Relaxed structures from a DFT study of Zn on Si's site near the interface of amorphous SiO2 on amorphous InGaZnO4

They can include metastable forms and reference structures, such as a clean host or a free molecule. Learned potentials proposed many of the starting structures, and made any amorphous part.

A periodic cell (Ga20In20O150Si34Zn21, charge -2), relaxed in r2SCAN:
245
Lattice="11 0 0 0 11 0 0 0 26.3236" pbc="T T T"
Zn 5.871 3.255 0.027
O 9.769 0.452 0.08
O 7.563 9.902 0.133
Si 9.258 9.959 0.08
Zn 8.91 2.04 0.342
O 1.462 7.621 0.482
O 4.264 4.083 0.616
Zn 0.329 5.951 0.631
O 2.047 2.505 0.741
Ga 6.295 0.127 0.796
O 6.958 1.8 0.831
O 6.891 5.04 0.842
O 2.126 10.483 0.84
In 5.003 5.943 0.942
O 9.462 6.268 1.102
O 9.921 9.132 1.292
O 6.129 7.766 1.385
Ga 0.668 8.841 1.781
O 9.155 3.308 1.883
Zn 2.922 3.93 1.985
O 1.037 4.792 2.138
In 7.853 6.827 2.19
In 1.99 1.035 2.256
Zn 5.044 8.973 2.623
O 6.076 10.646 2.563
Zn 7.782 2.313 2.779
Ga 10.708 3.597 2.76
O 3.184 8.344 2.754
O 4.354 5.47 2.897
O 0.371 1.961 3.185
O 0.307 7.556 3.161
O 0.859 10.186 3.169
O 5.992 2.783 3.284
O 3.492 0.031 3.438
O 3.043 2.657 3.492
O 8.111 8.366 3.652
Ga 5.611 4.478 3.808
Zn 0.957 5.878 3.825
Zn 7.607 10.221 3.793
O 7.13 5.618 3.885
Ga 2.467 9.593 3.905
O 8.535 0.933 3.989
Zn 3.81 6.968 3.988
In 5.136 1.073 4.08
O 10.464 4.506 4.45
O 5.283 8.16 4.528
In 10.629 0.621 4.571
In 9.996 8.149 4.632
O 2.429 6.133 5.044
Ga 2.591 2.186 5.198
Zn 6.953 7.401 5.15
In 8.543 4.843 5.348
O 6.398 10.852 5.329
O 1.56 0.721 5.543
O 4.865 4.605 5.52
O 2.573 9.062 5.646
O 9.889 9.957 5.596
O 7.311 3.244 5.709
O 4.247 1.749 5.932
O 8.709 6.861 5.859
O 0.21 7.236 6.142
Zn 5.192 9.358 6.059
In 7.925 1.241 6.194
O 10.034 1.903 6.229
Zn 10.956 3.64 6.298
O 1.95 3.559 6.381
Ga 3.243 4.981 6.351
Ga 1.958 7.551 6.516
Ga 5.772 3.6 6.825
O 6.358 7.998 7.106
In 2.095 10.54 7.202
O 9.58 4.785 7.316
O 3.071 6.418 7.481
Ga 10.02 6.694 7.463
Zn 9.992 9.939 7.518
O 6.204 1.873 7.592
O 4.309 10.158 7.572
Ga 4.592 0.99 7.721
O 6.67 4.994 7.785
O 8.026 10.767 7.844
O 4.092 3.907 7.941
Ga 7.569 8.969 8.06
Zn 10.434 1.696 8.247
O 1.714 8.687 8.209
O 0.332 0.001 8.345
O 2.826 1.249 8.339
O 9.276 8.241 8.261
Ga 2.458 3.045 8.443
O 8.626 2.288 8.508
Zn 5.795 6.651 8.498
Ga 8.039 4.042 8.64
O 0.629 3.256 8.791
O 0.388 6.241 8.775
Ga 7.088 1.309 9.266
In 2.34 6.987 9.412
O 4.415 7.64 9.546
Ga 10.821 4.725 9.606
O 5.185 0.677 9.669
O 6.893 8.987 9.777
In 4.817 9.618 9.778
O 6.711 3.22 9.907
Zn 4.944 4.057 9.872
Zn 0.971 9.643 9.89
O 8.994 4.961 9.951
O 3.209 3.068 10.27
O 6.289 6.044 10.511
O 3.482 5.589 10.617
O 2.898 10.129 10.759
O 10.401 10.324 10.821
O 7.773 0.648 10.884
In 3.182 1.139 10.92
In 8.463 9.588 10.982
O 1.422 8.033 11.101
O 0.558 4.989 11.305
Ga 7.963 5.843 11.259
O 9.781 2.529 11.419
Ga 4.785 6.727 11.362
Zn 2.382 4.273 11.533
In 7.733 2.643 11.741
O 8.986 7.315 11.697
Ga 10.604 0.912 11.764
O 1.302 1.614 11.931
O 4.779 8.491 12.089
In 0.184 6.912 12.335
O 5.722 2.521 12.357
Zn 10.578 3.847 12.58
O 7.661 4.618 12.605
In 2.71 8.965 12.718
O 7.617 9.461 12.899
O 3.612 1.115 13.035
O 4.596 5.703 13.109
O 9.952 0.069 13.354
O 2.216 6.872 13.398
Si 5.111 1.535 13.527
O 2.461 4.169 13.475
O 5.936 0.132 13.63
O 10.249 5.513 13.623
Zn 8.55 7.886 13.606
Ga 5.774 9.196 13.553
Zn 7.922 0.238 13.652
O 10.452 8.407 13.683
O 1.394 10.202 13.783
In 5.998 4.197 13.897
Si 3.133 5.62 13.905
In 1.903 2.008 13.971
O 8.22 2.107 14.001
O 10.87 2.703 14.131
Si 10.848 9.915 14.119
O 6.635 7.747 14.442
O 4.08 9.237 14.525
O 5.105 2.519 14.785
Si 9.473 2.554 14.951
Si 9.778 5.452 15.165
O 8.671 6.649 15.402
O 9.097 4.034 15.517
O 6.385 5.274 15.55
O 3.429 5.661 15.499
Si 7.011 6.713 15.642
O 10.331 10.048 15.671
O 2.07 1.967 15.967
O 0.067 5.68 16.095
Si 4.059 9.7 16.092
O 9.72 1.563 16.203
O 5.363 10.636 16.276
O 7.877 10.788 16.486
Si 9.483 0.025 16.636
O 2.737 10.49 16.557
Si 3.6 5.125 17.02
O 4.391 3.742 17.062
O 6.685 7.365 17.084
O 4.271 8.459 17.09
Si 2.45 0.988 17.161
Si 6.493 0.205 17.259
O 6.301 1.802 17.427
O 2.099 4.954 17.631
Si 0.583 5.51 17.606
Si 5.283 7.496 17.896
O 3.768 1.432 18.016
Si 4.946 2.542 17.965
O 4.457 6.117 17.98
O 0.543 7.007 18.233
O 9.917 10.76 18.159
O 1.262 0.912 18.264
O 10.587 4.535 18.431
O 6.433 10.532 18.729
Si 10.885 0.705 19.06
O 10.05 2.076 19.263
O 5.732 8.082 19.343
O 5.329 3.119 19.43
O 2.552 8.168 19.549
Si 10.327 3.593 19.725
Si 1.136 7.388 19.676
Si 5.85 9.612 19.922
O 4.317 9.973 20.331
O 0.157 0.008 20.485
O 3.112 3.95 20.518
O 1.381 6.014 20.473
O 0.123 8.364 20.472
O 0.648 3.514 20.637
O 9.126 4.186 20.639
Si 4.707 3.843 20.725
Si 3.269 8.858 20.841
O 5.2 5.388 20.871
Si 1.754 4.574 21.089
Si 0.521 9.689 21.337
O 6.723 9.787 21.254
O 3.939 7.666 21.713
O 2.107 9.612 21.673
O 5.037 3.025 22.056
Si 4.91 6.423 22.083
Si 8.781 3.979 22.222
O 7.633 2.875 22.338
O 6.341 7.013 22.472
O 1.802 4.794 22.677
O 10.749 9.69 22.732
Si 6.719 10.36 22.804
O 6.079 0.83 22.867
O 8.303 5.355 22.949
O 8.791 7.929 22.867
Si 6.209 2.441 23.039
O 10.163 3.6 22.977
O 8.301 10.506 23.185
O 4.244 5.595 23.323
Si 7.703 6.816 23.28
Si 9.367 9.33 23.462
O 5.981 9.355 23.802
Si 2.794 5.124 23.903
O 6.081 2.979 24.509
Si 10.467 3.616 24.574
O 2.209 6.447 24.669
O 2.834 3.753 24.765
O 0.595 2.495 24.867
O 7.402 6.854 24.891
O 9.635 9.146 25.033
O 2.711 9.226 25.012
O 2.859 1.002 25.094
O 8.988 3.3 25.231
O 10.749 5.073 25.254
Si 2.122 2.439 25.452
Si 2.613 7.708 25.62
In 6.061 8.508 25.632
In 8.514 5.247 25.901
Si 3.111 10.575 25.879
O 4.177 7.407 26.011
O 4.735 10.433 26.294

A periodic cell (Ga20In20O150Si34Zn21, net moment 2 μB), relaxed in r2SCAN:
245
Lattice="11 0 0 0 11 0 0 0 26.3236" pbc="T T T"
Si 9.456 10.04 0.037
O 10.024 0.496 0.236
O 7.77 9.935 0.165
Zn 9 2.025 0.375
O 6.842 4.708 0.409
O 1.573 7.542 0.505
O 4.326 4.019 0.617
Zn 0.415 5.896 0.595
Ga 6.405 0.088 0.779
O 7.051 1.762 0.82
O 2.083 2.528 0.758
O 2.277 10.466 0.86
In 5.362 5.974 1.007
O 9.538 6.156 1.078
O 6.532 7.711 1.195
O 10.078 9.057 1.194
In 8.531 7.724 1.834
O 9.197 3.249 1.923
Ga 0.947 8.739 1.927
Zn 2.88 3.978 2.052
In 1.92 1.028 2.21
O 1.045 4.808 2.204
O 6.006 10.698 2.521
Zn 4.579 9.377 2.735
Zn 7.748 2.356 2.781
Ga 10.694 3.633 2.831
O 4.307 5.482 2.764
O 2.733 8.491 2.876
O 0.045 7.533 3.141
O 0.74 10.303 3.114
O 5.958 2.886 3.195
O 0.49 2.075 3.379
O 3.499 10.971 3.426
O 3.126 2.591 3.455
O 8.135 8.579 3.683
Ga 5.549 4.546 3.837
Zn 3.651 7.033 3.843
O 6.996 5.671 3.921
Zn 0.788 5.927 3.917
Zn 7.417 10.336 3.855
In 5.032 1.242 4.044
O 8.484 0.967 4.056
Ga 2.205 9.888 4.189
O 5.12 8.255 4.351
O 10.347 4.533 4.484
In 10.549 0.663 4.594
In 9.927 8.173 4.768
Zn 6.824 7.423 4.902
O 2.381 6.151 4.981
Ga 2.483 2.208 5.15
In 8.395 4.913 5.308
O 6.209 10.955 5.312
O 1.645 0.575 5.428
O 4.733 4.614 5.493
O 7.191 3.256 5.723
O 2.558 9.032 5.739
O 10.355 9.914 5.698
O 8.573 6.937 5.85
O 4.165 1.856 5.925
Zn 5.053 9.362 6
O 0.145 7.05 6.125
In 7.827 1.295 6.257
O 9.997 1.89 6.285
O 1.817 3.555 6.294
Zn 10.82 3.668 6.331
Ga 3.114 4.983 6.312
Ga 1.85 7.532 6.538
Ga 5.622 3.59 6.8
O 6.218 7.997 6.984
O 9.393 4.794 7.296
In 1.969 10.512 7.271
O 2.956 6.392 7.477
Ga 9.925 6.66 7.491
O 6.076 1.874 7.643
Zn 9.962 9.911 7.588
O 4.226 10.174 7.573
O 8.086 10.639 7.56
Ga 4.465 1.001 7.655
O 6.5 4.97 7.812
O 3.945 3.909 7.904
Ga 7.488 8.927 7.917
O 1.549 8.652 8.218
O 2.714 1.26 8.284
Zn 10.283 1.681 8.309
O 9.182 8.194 8.265
O 0.262 0.031 8.441
Ga 2.336 3.044 8.435
Zn 5.674 6.683 8.417
O 8.451 2.277 8.504
Ga 7.943 4.075 8.6
O 0.503 3.266 8.734
O 0.295 6.204 8.784
Ga 6.816 1.47 9.394
In 2.248 6.969 9.414
O 4.321 7.653 9.506
Ga 10.743 4.702 9.646
O 6.812 9.1 9.64
O 5.021 0.718 9.721
In 4.729 9.632 9.741
Zn 4.809 4.132 9.799
Zn 0.877 9.629 9.948
O 6.577 3.292 9.984
O 8.914 4.918 9.953
O 3.091 3.064 10.236
O 6.275 6.158 10.471
O 3.466 5.578 10.581
O 2.802 10.114 10.729
O 10.287 10.326 10.838
O 7.648 0.717 10.883
In 3.089 1.128 10.882
In 8.339 9.631 10.922
O 1.365 8.014 11.104
Ga 7.92 5.888 11.226
O 0.52 4.988 11.309
Ga 4.75 6.758 11.318
O 9.783 2.533 11.413
Zn 2.349 4.283 11.522
O 8.963 7.335 11.675
Ga 10.553 0.893 11.795
In 7.764 2.694 11.782
O 1.252 1.586 11.935
O 4.739 8.518 12.05
O 5.73 2.556 12.426
In 0.132 6.911 12.351
Zn 10.6 3.839 12.612
O 7.632 4.665 12.585
In 2.676 8.951 12.712
O 7.563 9.489 12.861
O 3.596 1.105 12.985
O 4.553 5.721 13.065
O 9.917 0.066 13.393
O 2.433 4.157 13.448
O 2.18 6.865 13.395
Si 5.074 1.497 13.511
Ga 5.742 9.176 13.536
O 10.246 5.501 13.644
Zn 8.523 7.916 13.569
O 5.911 0.131 13.682
Zn 7.903 0.224 13.73
O 10.422 8.411 13.699
In 5.975 4.288 13.847
O 1.372 10.211 13.756
In 1.868 1.971 13.947
Si 3.098 5.61 13.885
O 8.206 2.12 13.998
O 10.854 2.684 14.148
Si 10.837 9.912 14.136
O 6.634 7.713 14.376
O 4.062 9.201 14.509
O 5.068 2.571 14.718
Si 9.453 2.558 14.97
Si 9.778 5.459 15.191
O 8.668 6.655 15.402
O 9.093 4.039 15.533
O 6.386 5.265 15.535
O 3.445 5.606 15.465
Si 7.013 6.71 15.611
O 10.385 10.054 15.7
O 2.214 1.962 15.907
O 0.059 5.688 16.129
Si 4.042 9.636 16.088
O 9.693 1.558 16.212
O 5.373 10.533 16.283
O 7.897 10.738 16.428
O 2.74 10.463 16.541
Si 9.496 0.013 16.645
O 4.436 3.668 17
Si 3.617 5.042 16.978
O 6.649 7.379 17.026
Si 2.483 0.971 17.126
O 4.204 8.378 17.072
Si 6.518 0.122 17.237
O 6.306 1.72 17.386
O 2.12 4.845 17.582
Si 0.628 5.466 17.617
Si 4.974 2.486 17.943
O 4.472 6.029 17.944
Si 5.252 7.432 17.857
O 3.782 1.391 18.024
O 1.234 0.955 18.148
O 9.903 10.768 18.177
O 0.681 6.94 18.283
O 10.631 4.514 18.463
O 6.509 10.446 18.703
Si 10.921 0.707 19.033
O 10.088 2.064 19.305
O 5.731 7.991 19.3
O 5.378 3.106 19.383
O 2.687 8.068 19.613
Si 1.241 7.341 19.73
Si 10.382 3.578 19.76
Si 5.942 9.502 19.884
O 0.323 0.013 20.424
O 0.233 8.379 20.449
O 4.446 9.913 20.37
O 3.169 3.993 20.454
O 1.407 6.015 20.631
O 0.706 3.504 20.674
Si 4.756 3.838 20.674
O 9.166 4.161 20.666
O 5.303 5.356 20.883
Si 3.395 8.801 20.885
Si 1.827 4.544 21.133
O 6.883 9.567 21.181
Si 0.657 9.703 21.294
O 2.228 9.586 21.68
O 4.065 7.628 21.791
O 5.045 2.983 21.999
Si 5.051 6.385 22.106
Si 8.844 3.951 22.244
O 7.64 2.909 22.404
O 6.16 0.718 22.484
O 6.492 6.969 22.476
O 1.987 4.639 22.74
O 10.864 9.757 22.675
Si 6.829 10.268 22.667
Si 6.21 2.281 22.888
O 8.95 7.935 22.858
O 10.227 3.515 22.965
O 8.456 5.337 23.013
O 8.383 10.502 23.105
Si 7.867 6.819 23.273
O 4.421 5.541 23.368
Si 9.494 9.372 23.395
O 6.08 9.374 23.765
Si 2.965 5.087 23.937
O 5.96 2.475 24.439
Si 10.573 3.564 24.547
O 2.37 6.413 24.678
O 0.763 2.49 24.793
O 3.039 3.771 24.927
O 7.582 6.898 24.882
O 9.801 9.286 24.971
O 2.988 0.989 25.139
O 2.845 9.165 25.054
O 9.111 3.231 25.233
O 10.853 5.025 25.221
Si 2.234 2.417 25.471
In 6.181 8.501 25.573
Si 2.752 7.647 25.672
In 8.609 5.213 25.853
Si 3.239 10.537 25.883
O 4.3 7.359 26.143
Zn 5.959 3.113 26.158
O 4.866 10.371 26.27

A periodic cell (Ga20In20O150Si34Zn21, charge -1, net moment 1 μB), relaxed in r2SCAN:
245
Lattice="11 0 0 0 11 0 0 0 26.3236" pbc="T T T"
Si 9.431 10.039 0.012
O 10.025 0.494 0.116
O 6.604 4.696 0.235
O 7.745 9.935 0.162
Zn 9.109 2.033 0.479
O 1.538 7.63 0.458
O 3.285 5.128 0.585
Zn 0.412 5.959 0.633
Ga 6.375 0.119 0.745
O 7.119 1.752 0.815
O 2.36 2.55 0.792
In 5.191 6.016 0.911
O 2.293 10.533 0.852
O 6.483 7.679 1.141
O 9.492 6.212 1.158
O 10.042 9.103 1.211
In 8.45 7.8 1.825
O 9.101 3.349 1.931
Ga 0.945 8.778 1.915
Zn 2.777 4.077 2.143
In 1.951 1.08 2.221
O 0.921 4.849 2.253
O 6.002 10.712 2.493
Zn 4.581 9.402 2.724
Zn 7.702 2.356 2.786
O 4.359 5.523 2.803
Ga 10.603 3.677 2.869
O 2.759 8.519 2.856
O 0.757 10.328 3.101
O 0.366 2.054 3.222
O 5.909 2.898 3.173
O 0.085 7.583 3.16
O 3.505 0.014 3.436
O 3.04 2.66 3.501
O 8.113 8.602 3.698
Ga 5.571 4.565 3.846
Zn 3.662 7.059 3.848
Zn 7.407 10.364 3.848
O 8.473 0.99 4.04
O 7.015 5.684 3.966
Zn 0.758 5.955 3.965
In 5.037 1.261 4.072
Ga 2.215 9.902 4.169
O 5.122 8.291 4.36
O 10.32 4.541 4.538
In 10.549 0.689 4.569
In 9.922 8.194 4.76
Zn 6.817 7.438 4.924
O 2.386 6.172 4.984
Ga 2.501 2.234 5.21
O 6.215 10.972 5.312
O 1.628 0.617 5.417
In 8.375 4.931 5.379
O 4.731 4.612 5.5
O 7.173 3.251 5.7
O 2.534 9.062 5.731
O 10.327 9.946 5.682
O 4.177 1.865 5.945
O 8.585 6.97 5.873
Zn 5.063 9.383 6.009
O 0.151 7.072 6.123
In 7.846 1.313 6.266
O 10.01 1.9 6.269
O 1.822 3.586 6.332
Ga 3.123 5.007 6.317
Zn 10.819 3.679 6.366
Ga 1.855 7.556 6.544
Ga 5.621 3.593 6.811
O 6.218 8 6.987
O 9.408 4.814 7.325
In 1.956 10.533 7.263
O 2.963 6.413 7.479
Ga 9.935 6.686 7.496
O 6.079 1.874 7.638
Zn 9.949 9.937 7.577
O 4.217 10.174 7.572
O 8.068 10.643 7.563
Ga 4.468 0.999 7.693
O 6.537 4.991 7.77
O 3.962 3.926 7.928
Ga 7.491 8.923 7.923
O 1.562 8.664 8.218
O 2.705 1.276 8.259
Zn 10.294 1.692 8.319
O 9.194 8.217 8.279
O 0.256 0.035 8.44
Zn 5.682 6.672 8.426
O 8.459 2.281 8.466
Ga 2.346 3.058 8.452
Ga 7.931 4.072 8.629
O 0.509 3.277 8.748
O 0.303 6.218 8.788
Ga 6.834 1.468 9.372
In 2.257 6.976 9.42
O 4.33 7.64 9.51
Ga 10.738 4.718 9.645
O 6.812 9.076 9.645
O 5.017 0.714 9.703
In 4.731 9.623 9.746
Zn 4.817 4.11 9.843
O 6.596 3.299 9.95
O 8.915 4.914 9.968
Zn 0.886 9.638 9.954
O 3.096 3.05 10.25
O 6.27 6.127 10.483
O 3.453 5.57 10.593
O 2.809 10.118 10.733
O 7.66 0.694 10.832
In 3.116 1.128 10.943
In 8.346 9.642 10.913
O 10.304 10.318 10.867
O 1.365 8.008 11.109
O 0.508 4.977 11.315
Ga 7.908 5.844 11.265
Ga 4.751 6.732 11.338
O 9.748 2.503 11.434
Zn 2.331 4.271 11.527
O 8.965 7.292 11.688
Ga 10.56 0.887 11.829
In 7.716 2.643 11.798
O 1.254 1.596 11.96
O 4.739 8.505 12.04
O 5.695 2.484 12.357
In 0.126 6.899 12.356
Zn 10.562 3.823 12.605
O 7.604 4.617 12.609
In 2.677 8.938 12.71
O 7.577 9.48 12.85
O 3.583 1.075 13.031
O 4.551 5.697 13.076
O 9.915 0.05 13.422
O 2.177 6.852 13.396
Si 5.08 1.502 13.527
O 2.429 4.146 13.454
Ga 5.747 9.178 13.515
Zn 8.517 7.9 13.557
O 5.911 0.109 13.665
O 10.247 5.482 13.655
O 10.414 8.389 13.716
Zn 7.894 0.196 13.778
O 1.37 10.178 13.757
In 5.928 4.178 13.88
Si 3.097 5.599 13.887
In 1.888 1.996 13.984
O 8.201 2.093 14.023
O 10.848 2.678 14.146
Si 10.839 9.89 14.149
O 6.624 7.697 14.343
O 4.063 9.184 14.492
O 5.054 2.495 14.775
Si 9.455 2.543 14.976
Si 9.759 5.442 15.194
O 8.645 6.634 15.393
O 9.086 4.02 15.546
O 6.361 5.246 15.516
O 3.415 5.591 15.473
Si 6.987 6.687 15.575
O 10.407 10.037 15.721
O 2.089 1.967 15.97
Si 4.04 9.632 16.064
O 9.716 1.551 16.225
O 0.027 5.681 16.151
O 5.386 10.503 16.273
O 7.91 10.741 16.392
O 2.745 10.475 16.502
Si 9.509 0.006 16.645
O 4.413 3.662 17.028
Si 3.591 5.025 16.984
O 6.615 7.373 16.982
Si 2.464 0.957 17.139
O 4.171 8.373 17.053
Si 6.529 0.108 17.214
O 6.31 1.699 17.394
O 2.095 4.826 17.593
Si 0.611 5.462 17.631
Si 5.226 7.42 17.819
Si 4.972 2.468 17.935
O 4.438 6.026 17.938
O 3.781 1.372 18.014
O 1.264 0.857 18.221
O 9.885 10.762 18.188
O 0.693 6.946 18.276
O 10.616 4.533 18.509
O 6.556 10.408 18.669
Si 10.914 0.674 19.061
O 10.119 2.059 19.307
O 5.724 7.959 19.261
O 5.385 3.08 19.381
O 2.714 8.088 19.587
Si 1.282 7.338 19.714
Si 10.39 3.567 19.788
Si 5.987 9.457 19.841
O 4.508 9.907 20.352
O 3.182 3.933 20.486
O 0.274 8.355 20.461
O 0.247 10.985 20.476
O 1.477 6.001 20.588
O 0.709 3.507 20.707
Si 4.775 3.811 20.677
O 9.175 4.111 20.718
O 5.296 5.341 20.877
Si 3.432 8.817 20.856
Si 1.85 4.536 21.14
O 6.962 9.439 21.113
Si 0.681 9.68 21.311
O 2.269 9.624 21.635
O 4.085 7.636 21.764
O 5.1 2.966 22.001
Si 5.061 6.387 22.09
O 6.261 0.654 22.205
Si 8.857 3.914 22.298
O 7.679 2.851 22.48
O 6.505 6.958 22.466
Si 6.903 10.221 22.557
O 1.986 4.672 22.742
O 10.94 9.664 22.724
Si 6.242 2.148 22.814
O 8.979 7.881 22.845
O 8.426 5.301 23.026
O 8.456 10.46 23.008
O 10.232 3.512 23.06
Si 7.872 6.793 23.276
O 4.428 5.566 23.361
Si 9.527 9.316 23.381
O 6.135 9.413 23.703
Si 2.961 5.151 23.934
O 5.923 2.072 24.367
Si 10.532 3.648 24.649
O 2.349 6.517 24.585
O 3.088 3.82 24.897
O 7.575 6.913 24.879
O 0.745 2.63 25.002
O 9.756 9.236 24.969
O 2.764 9.262 25.001
O 2.931 1.04 25.076
O 9.059 3.296 25.333
O 10.764 5.133 25.269
Si 2.29 2.495 25.5
In 6.16 8.544 25.52
Si 2.717 7.733 25.611
Zn 6.378 3.023 25.817
Si 3.211 10.607 25.842
In 8.521 5.275 25.978
O 4.293 7.536 26.034
O 4.849 10.44 26.207

A periodic cell (Ga20In20O150Si34Zn21, charge -2), relaxed in r2SCAN:
245
Lattice="11 0 0 0 11 0 0 0 26.3236" pbc="T T T"
Si 9.412 10.033 0.048
O 9.963 0.493 0.237
O 7.726 9.928 0.16
Zn 8.912 2.016 0.317
O 6.894 4.683 0.452
O 1.571 7.53 0.51
O 4.3 4.138 0.613
Zn 0.446 5.864 0.568
O 2.06 2.486 0.685
Ga 6.362 0.107 0.755
O 7.002 1.776 0.831
O 2.211 10.429 0.84
In 5.326 5.89 1.002
O 9.582 6.168 1.07
O 6.502 7.675 1.211
O 10.044 9.054 1.201
In 8.498 7.686 1.821
O 9.229 3.242 1.875
Zn 2.962 3.965 1.939
Ga 0.951 8.758 1.902
In 1.929 1.04 2.178
O 1.079 4.791 2.178
O 6.006 10.697 2.51
Zn 7.746 2.394 2.724
Zn 4.592 9.367 2.711
Ga 10.714 3.638 2.795
O 4.331 5.578 2.861
O 2.741 8.507 2.872
O 0.088 7.55 3.147
O 0.734 10.314 3.106
O 6.003 2.907 3.284
O 0.514 2.091 3.374
O 3.138 2.588 3.42
O 3.5 10.977 3.392
O 8.142 8.576 3.669
Ga 5.55 4.585 3.835
Zn 0.854 5.926 3.846
Zn 7.443 10.352 3.817
O 7.025 5.688 3.948
Zn 3.662 7.075 3.876
O 8.491 0.994 4.022
In 5.034 1.249 4.021
Ga 2.212 9.899 4.168
O 5.135 8.305 4.372
O 10.371 4.558 4.454
In 10.548 0.672 4.556
In 9.943 8.176 4.749
Zn 6.833 7.441 4.892
O 2.374 6.176 5.014
Ga 2.475 2.205 5.107
In 8.431 4.939 5.308
O 6.248 10.979 5.296
O 1.633 0.571 5.411
O 4.752 4.608 5.516
O 2.53 9.046 5.731
O 10.236 9.95 5.675
O 7.254 3.293 5.783
O 4.139 1.818 5.9
O 8.591 6.961 5.87
Zn 5.1 9.407 5.993
In 7.853 1.309 6.225
O 0.147 7.116 6.158
O 10.025 1.906 6.253
O 1.833 3.552 6.276
Zn 10.841 3.683 6.28
Ga 3.126 4.976 6.311
Ga 1.872 7.529 6.534
Ga 5.667 3.624 6.816
O 6.228 8.01 6.987
O 9.441 4.815 7.304
In 1.976 10.524 7.257
O 2.957 6.378 7.491
Ga 9.93 6.694 7.499
Ga 4.469 1.016 7.634
O 6.08 1.887 7.613
Zn 9.94 9.952 7.575
O 4.24 10.182 7.557
O 8.047 10.682 7.614
O 6.532 5.008 7.818
O 3.966 3.904 7.919
Ga 7.491 8.941 7.917
O 1.602 8.668 8.239
O 2.725 1.257 8.285
Zn 10.32 1.707 8.276
O 9.189 8.231 8.286
O 0.266 0.036 8.42
Zn 5.698 6.696 8.434
O 8.484 2.281 8.47
Ga 2.364 3.04 8.451
Ga 7.965 4.072 8.589
O 0.538 3.278 8.749
O 0.296 6.242 8.811
Ga 6.866 1.447 9.335
In 2.268 6.971 9.421
O 4.339 7.648 9.518
Ga 10.757 4.717 9.632
O 6.811 9.06 9.644
O 5.048 0.713 9.695
In 4.736 9.634 9.711
Zn 4.842 4.109 9.82
O 6.614 3.284 9.932
Zn 0.911 9.635 9.938
O 8.93 4.905 9.957
O 3.121 3.055 10.255
O 6.282 6.133 10.494
O 3.472 5.574 10.597
O 2.832 10.121 10.743
O 7.683 0.688 10.827
In 3.157 1.13 10.929
In 8.366 9.628 10.876
O 10.327 10.306 10.853
O 1.387 8.01 11.118
Ga 7.926 5.845 11.248
O 0.527 4.972 11.31
Ga 4.763 6.739 11.341
O 9.765 2.5 11.424
Zn 2.354 4.274 11.528
O 8.981 7.294 11.674
Ga 10.58 0.883 11.799
In 7.726 2.66 11.75
O 1.276 1.585 11.949
O 4.745 8.497 12.064
In 0.141 6.897 12.345
O 5.718 2.492 12.362
Zn 10.572 3.821 12.592
O 7.624 4.622 12.598
In 2.69 8.943 12.711
O 7.58 9.477 12.812
O 3.606 1.088 13.032
O 4.569 5.699 13.086
O 9.935 0.053 13.398
O 2.19 6.854 13.405
Si 5.102 1.515 13.533
O 2.445 4.152 13.46
Zn 8.524 7.91 13.54
Ga 5.759 9.189 13.519
O 10.236 5.483 13.629
O 5.93 0.117 13.668
Zn 7.912 0.218 13.665
O 10.42 8.389 13.704
O 1.379 10.172 13.772
In 5.959 4.188 13.879
Si 3.115 5.604 13.894
In 1.9 1.999 13.968
O 8.215 2.097 14
O 10.863 2.681 14.14
Si 10.841 9.89 14.14
O 6.66 7.737 14.378
O 4.081 9.205 14.51
O 5.081 2.509 14.781
Si 9.464 2.539 14.959
Si 9.77 5.438 15.174
O 8.668 6.634 15.407
O 9.095 4.017 15.531
O 6.372 5.273 15.515
O 3.433 5.609 15.482
Si 7.013 6.706 15.597
O 10.379 10.031 15.704
O 2.118 1.978 15.952
O 0.065 5.669 16.097
Si 4.059 9.658 16.079
O 9.716 1.545 16.208
O 5.387 10.552 16.294
O 2.752 10.485 16.518
O 7.905 10.741 16.466
Si 9.505 0.005 16.648
Si 3.609 5.062 17
O 6.65 7.379 17.016
Si 2.479 0.978 17.134
O 4.423 3.693 17.053
O 4.212 8.404 17.072
Si 6.524 0.141 17.255
O 6.322 1.738 17.417
O 2.108 4.881 17.605
Si 0.612 5.49 17.596
Si 5.258 7.452 17.849
O 3.792 1.392 18.012
Si 4.977 2.495 17.957
O 4.461 6.061 17.953
O 1.275 0.907 18.21
O 0.647 6.991 18.213
O 9.925 10.761 18.179
O 10.604 4.552 18.448
O 6.505 10.465 18.724
Si 10.926 0.706 19.046
O 10.101 2.078 19.263
O 5.739 8.006 19.293
O 5.37 3.081 19.416
O 2.663 8.11 19.565
Si 10.368 3.593 19.734
Si 1.219 7.379 19.662
Si 5.937 9.511 19.896
O 0.212 8.398 20.409
O 4.433 9.915 20.366
O 0.269 0.029 20.464
O 3.169 4.002 20.467
O 1.394 6.025 20.507
O 0.701 3.525 20.632
O 9.142 4.146 20.639
Si 4.754 3.822 20.706
O 5.315 5.341 20.888
Si 3.376 8.801 20.859
Si 1.811 4.582 21.087
O 6.865 9.555 21.199
Si 0.631 9.699 21.296
O 4.036 7.608 21.742
O 2.208 9.582 21.659
O 5.022 2.978 22.037
Si 5.025 6.373 22.104
Si 8.814 3.943 22.224
O 7.61 2.907 22.384
O 6.156 0.719 22.465
O 6.447 6.977 22.509
O 1.91 4.771 22.678
O 10.856 9.707 22.686
Si 6.819 10.277 22.683
Si 6.194 2.273 22.937
O 10.208 3.516 22.929
O 8.915 7.933 22.852
O 8.432 5.346 22.954
O 8.387 10.508 23.088
O 4.37 5.528 23.342
Si 7.84 6.809 23.281
Si 9.47 9.36 23.402
O 6.092 9.387 23.796
Si 2.916 5.047 23.91
O 5.976 2.425 24.481
Si 10.542 3.518 24.52
O 2.949 3.644 24.718
O 2.358 6.348 24.726
O 0.686 2.399 24.761
O 7.585 6.881 24.887
O 2.809 9.123 25.034
O 9.767 9.279 24.977
O 2.925 0.914 25.085
O 9.071 3.203 25.173
O 10.85 4.963 25.218
Si 2.188 2.36 25.397
In 6.161 8.465 25.595
Si 2.754 7.611 25.678
In 8.614 5.171 25.892
Si 3.191 10.495 25.867
O 4.303 7.368 26.135
Zn 5.798 3.178 26.173
O 4.811 10.354 26.29
